A Pb-on-Sn substitution (site 1 of 3) in Ca$_{2}$IrPd$_{3}$Sn$_{4}$ in No. 115 (sublattice concentration 1/16) was studied in r2SCAN, where its substitution energy E$_{sub}$ equals 0.55 eV.

An In-on-Al substitution (next to 3 Ag and 9 Al) in AgCuAl$_{2}$ in No. 156 (sublattice concentration 1/18) was studied in vdW-DF3-opt2 (remark: doubtful: it includes the strain energy of another functional's geometry), where its substitution energy E$_{sub}$ equals 0.74 eV.

Within r2SCAN, a Si-on-Al substitution in NbPd$_{2}$Al in No. 123 (sublattice concentration 1/8) is found to have a substitution energy E$_{sub}$ of 0.94 eV.

Within MACE-MPA-0 (machine-learned potential), a Ni-on-Sn substitution in NaCl-type tin monotelluride (sublattice concentration 1/16) is found to have a substitution energy E$_{sub}$ of 0.96 eV.

An As-on-Si substitution in Cu$_{7}$Si in No. 225 (sublattice concentration 1/4) was studied in r2SCAN, where its substitution energy E$_{sub}$ equals 0.66 eV.

In substituting for Pd in CaPdRuGe2 in I-4m2 (1 in 5) was studied in rev-vdW-DF2 (remark: doubtful: it includes the strain energy of another functional's geometry), where its substitution energy E$_{sub}$ equals 2.36 eV.

An Au-on-Pd substitution in Mg$_{3}$Pd$_{3}$In in No. 166 (sublattice concentration 1/12) was studied in HSE06, where its substitution energy E$_{sub}$ equals 0.86 eV.

A Sb-on-Se substitution in stannite copper zinc tin selenide (sublattice concentration 1/16) was studied in mBEEF (remark: doubtful: it includes the strain energy of another functional's geometry), where its substitution energy E$_{sub}$ equals 1.24 eV.